calcium ferrite-type SrIn₂O₄; DFT-r2SCAN (remark: without LO-TO splitting); highest zone-center phonon 604 cm⁻¹
TiNbFe (space group Imma, No. 74); PET-OMat-S (machine-learned potential) (remark: without LO-TO splitting); highest zone-center phonon 355 cm⁻¹
K₂MgGeTe₄ (space group I-42m, No. 121), same cell size and shape as K₂MgSnTe₄; DFT-r2SCAN (remark: without LO-TO splitting); highest zone-center phonon 256 cm⁻¹
Si₅C (space group P3m1, No. 156), at p = 2 GPa; MACE-MPA-0 (machine-learned potential) (remark: without LO-TO splitting); highest zone-center phonon 652 cm⁻¹
AgCdVSO₃ (space group P1, No. 1), same cell size and shape as AgZnVSO₃; DFT-r2SCAN (remark: without LO-TO splitting); highest zone-center phonon 866 cm⁻¹
bcc SF₆; rev-vdW-DF2 (remark: without LO-TO splitting); highest zone-center phonon 833 cm⁻¹
Ga₅N₂As₃ (space group R3m, No. 160), at p = 3 GPa; DFT-r2SCAN (remark: without LO-TO splitting); highest zone-center phonon 636 cm⁻¹
Si₄CGe₃ (space group P-4m2, No. 115); DFT-PBEsol (remark: without LO-TO splitting); highest zone-center phonon 541 cm⁻¹